Simulation summary

With DFT-r2SCAN, we obtain for Cs₂TlYbF₆ (Fm3̄m, No. 225) a field gradient Vzz (F) of 1.53 ×10²¹ V/m² and a field gradient's asymmetry (F) of 0.14.